| crystal | system | functional | remark | ⁶⁷Zn C_Q [MHz] |
|---|---|---|---|---|
| amorphous Ga-Zn oxide (Ga:Zn = 1:5) | Zn atom (bonded to 4 O at 1.92 to 1.98 Å), defect-free, quenched sample 7 | LAK on r2SCAN geometries | such values missed their lab check; a learned potential made the glass | -15.9 |
| amorphous Ga-Zn oxide (Ga:Zn = 1:2) | Zn atom (bonded to 3 O at 1.87 to 1.95 Å), defect-free, quenched sample 4 | LAK on r2SCAN geometries | such values missed their lab check; a learned potential made the glass | 49.1 |
| amorphous Ga-Zn oxide (Ga:Zn = 1:1) | Zn atom (bonded to 6 O at 2.00 to 2.27 Å), defect-free, quenched sample 4 | r2SCAN with semicore states | such values missed their lab check; a learned potential made the glass | 15.9 |